Simulation summary

amorphous mixed oxide of indium, gallium and zinc in the atomic proportions 3:1:2, O atom (neighbours Ga at 1.82 Å (which has 4 O), In at 2.13 Å (5 O), In at 2.17 Å (6 O); 2.49 Å from the defect) at interstitial H (charge -1; as H on metal; nearest metals Ga at 1.7 Å, In at 1.9 Å, Zn at 2.2 Å, Ga at 3.0 Å and In at 3.4 Å) by HSE06 ΔSCF on r2SCAN geometries (remark: not checked against measurements; a learned potential made the glass; the structure isn't a minimum in HSE06; usually not the lowest form at this charge; without the cell's charged background, about 0.2 eV higher per unit of positive charge) => core-level O 1s binding-energy shift (relative to its element's mean in the defect-free film) -0.55 eV
c-boron nitride, Vac(N)-O(N) associate, charge 0, atom: O with 3 B at 1.52 to 1.53 Å, part of the defect by HSE06 ΔSCF on r2SCAN geometries (remark: such values missed their lab check) => core-level O 1s binding-energy shift (relative to O on N's site at charge +1) -1.69 eV
hydroxylated wurtzite ZnO(0001) (5.6 bridging OH/nm²), O atom (in C2H3O2; bonded to C, and to Zn of the surface; one of 2 alike) of reacted acetic acid (split into C2H3O2 (on Zn) and H (on O)), coverage 0.92 per nm² by r2SCAN ΔSCF on r2SCAN+rVV10 geometries (remark: not checked against measurements; the slab has an unscreened polarization field; other products may be lower) => core-level O 1s binding-energy shift (relative to O bonded to C in gaseous AcOH) -3.01 eV, initial-state part of the O 1s shift (relative to O bonded to C in gaseous AcOH) -1.10 eV, final-state (screening) part of the O 1s shift (relative to O bonded to C in gaseous AcOH) -1.91 eV
bare W(110), O atom (bonded to H and C, and to W of the surface) of intact adsorbed EtCOOH, coverage 0.88 per nm² by RPBE ΔSCF on r2SCAN+rVV10 geometries (remark: not checked against measurements) => core-level O 1s binding-energy shift (relative to O bonded to H and C in gaseous EtCOOH, after adding the adsorbate-free surface's work function) -1.90 eV
Si(100)-(2×1), with one H on each dimer atom, O atom (in C5H3F6O2; bonded to C, and to Si of the surface; accepting an H bond from O) of reacted hexafluoroacetylacetone (enol) (turned into C5H3F6O2 (with H from the slab, on Si)), coverage 0.85 per nm² by HSE06 ΔSCF on r2SCAN+rVV10 geometries (remark: not checked against measurements; other products may be lower) => core-level O 1s binding-energy shift (relative to O bonded to C in gaseous Hhfac) -1.89 eV
a-HfO2 on a-InGaZnO4, O atom (bonded to 1 H at 0.97 Å, 1 Ga at 2.04 Å and 1 Hf at 2.27 Å; bonded to the added H; 0.4 Å into the amorphous InGaZnO4 from the interface) at interstitial H (charge +1; 0.5 Å into the amorphous HfO2 from the interface) in a stack by HSE06 ΔSCF (remark: atoms' shifts narrowly missed their lab check; one small model of the interface) => core-level O 1s binding-energy shift (relative to the mean line inside the amorphous InGaZnO4 without the defect) 1.85 eV
tetragonal SrTiO3 [I4/mcm], Zr on Ti's site, charge 0, atom: O with 1 Ti at 1.93 Å, 1 Zr at 2.04 Å and 4 Sr at 2.64 to 2.97 Å, 2.0 Å from the defect by PBEsol ΔSCF on r2SCAN geometries (remark: such values missed their lab check) => core-level O 1s binding-energy shift (relative to the same site in the perfect crystal) 0.11 eV, core-level O 1s binding-energy shift (relative to the mean over O's sites in the perfect crystal) 0.12 eV
amorphous mixed oxide of indium, gallium and zinc in the atomic proportions 5:1:3, O atom (of a hydroxyl; neighbours Ga at 1.89 Å (which has 4 O), In at 2.16 Å (6 O); H at 1.010 Å; 1.01 Å from the defect) at interstitial H (charge -1; as a hydroxyl; nearest metals Ga at 2.4 Å, Ga at 2.5 Å, In at 2.6 Å, Zn at 3.0 Å and In at 3.1 Å) by HSE06 ΔSCF on r2SCAN geometries (remark: a learned potential made the glass; it may ionize in a larger cell; metals trap two of the electrons, and in HSE06 such forms are almost never as stable as charge +1; includes a lasting rearrangement of the glass; without the cell's charged background, about 0.2 eV higher per unit of positive charge) => core-level O 1s binding-energy shift (relative to its element's mean in the defect-free film) 1.61 eV
a-Ga-Zn-O (cation ratio Ga:Zn = 2:1), O atom (of those within 4 Å) whose 1s level changes most at an O vacancy (charge 0) by LAK ΔSCF on r2SCAN geometries (remark: not checked against measurements; a learned potential made the glass; some sites include a lasting rearrangement of the glass) => core-level O 1s binding-energy shift (relative to its element's mean in the defect-free film, mean over 6 sites) -0.49 eV, core-level O 1s binding-energy shift (relative to its element's mean in the defect-free film, lowest of 6 sites) -1.37 eV, core-level O 1s binding-energy shift (relative to its element's mean in the defect-free film, highest of 6 sites) 0.27 eV, scatter (1σ) of the core-level O 1s binding-energy shift (over 6 sites) 0.66 eV
amorphous mixed oxide of indium, gallium and zinc in the atomic proportions 1:1:2, O atom (neighbours Zn at 1.96 Å (which has 4 O), Zn at 2.04 Å (4 O), In at 2.15 Å (6 O), In at 2.15 Å (5 O)), defect-free, quenched sample 6 by r2SCAN ΔSCF (remark: not checked against measurements; a learned potential made the glass) => core-level O 1s binding-energy shift (relative to its element's mean in the defect-free film) 0.03 eV
amorphous SiO2 with a monoclinic HfO2(001) overlayer, O atom (bonded to 1 Si at 1.59 Å and 1 Hf at 1.99 Å with an angle of 130°; bonded to the added Hf; 1.9 Å into the amorphous SiO2 from the interface) at interstitial Hf (charge +4; 1.4 Å into the amorphous SiO2 from the interface) in a stack by PBEsol ΔSCF on HSE06 geometries (remark: atoms' shifts narrowly missed their lab check; one small model of the interface; includes a wider rearrangement of the stack; atoms move off their sites) => core-level O 1s binding-energy shift (relative to the same atom without the defect) 0.29 eV, initial-state part of the O 1s shift (relative to the same atom without the defect) 0.90 eV, final-state (screening) part of the O 1s shift (relative to the same atom without the defect) -0.61 eV
amorphous mixed oxide of indium, gallium and zinc in the atomic proportions 5:1:6, O atom (neighbours Zn at 1.96 Å (which has 5 O), Zn at 2.05 Å (4 O), In at 2.16 Å (6 O), In at 2.24 Å (5 O)), defect-free, quenched sample 1 by r2SCAN ΔSCF (remark: not checked against measurements; a learned potential made the glass) => core-level O 1s binding-energy shift (relative to its element's mean in the defect-free film) -0.19 eV
monoclinic hafnium(IV) oxide, Si(Hf) defect, charge 0, atom: O with 3 Hf at 2.06 to 2.16 Å, 2.8 Å from the defect by r2SCAN ΔSCF (remark: such values missed their lab check) => core-level O 1s binding-energy shift (relative to the same site in the perfect crystal) -0.79 eV, core-level O 1s binding-energy shift (relative to the mean over O's sites in the perfect crystal) -0.55 eV, initial-state part of the O 1s shift (relative to the same site in the perfect crystal) -0.70 eV, final-state (screening) part of the O 1s shift (relative to the same site in the perfect crystal) -0.09 eV
amorphous Al2O3 between Mo(110) electrodes with 6.2 more O per nm², O atom (bonded to 3 Al at 1.76 to 2.03 Å; 2.7 Å from the defect's centre; 5.3 Å into the amorphous Al2O3 from the electrode's outer plane) at interstitial O (3.5 Å into the amorphous Al2O3 from the electrode's outer plane) in a stack by PBEsol ΔSCF on r2SCAN geometries (remark: atoms' shifts narrowly missed their lab check; one small model of the interface; the stack has a lower, rebuilt form; includes a wider rearrangement of the stack) => core-level O 1s binding-energy shift (relative to the same atom without the defect) -0.61 eV, initial-state part of the O 1s shift (relative to the same atom without the defect) -0.56 eV, final-state (screening) part of the O 1s shift (relative to the same atom without the defect) -0.05 eV
wurtzite beryllium monoxide, Vac(O)-Vac(O) associate, charge 0, atom: O with 4 Be at 1.64 to 1.66 Å, 2.7 Å from the defect by r2SCAN ΔSCF (remark: such values missed their lab check) => core-level O 1s binding-energy shift (relative to the perfect crystal) -0.14 eV, initial-state part of the O 1s shift (relative to the perfect crystal) 0.08 eV, final-state (screening) part of the O 1s shift (relative to the perfect crystal) -0.22 eV
amorphous mixed oxide of indium, gallium and zinc in the atomic proportions 3:1:1, O atom (of a hydroxyl; neighbours In at 2.13 Å (which has 6 O), In at 2.18 Å (6 O), In at 2.25 Å (6 O); H at 0.975 Å; 0.98 Å from the defect) at interstitial H (charge +1; as a hydroxyl; nearest metals In at 2.4 Å, In at 2.5 Å, In at 2.6 Å, Ga at 3.1 Å and In at 3.1 Å) by HSE06 ΔSCF on r2SCAN geometries (remark: a learned potential made the glass; without the cell's charged background, about 0.2 eV higher per unit of positive charge) => core-level O 1s binding-energy shift (relative to its element's mean in the defect-free film) 2.05 eV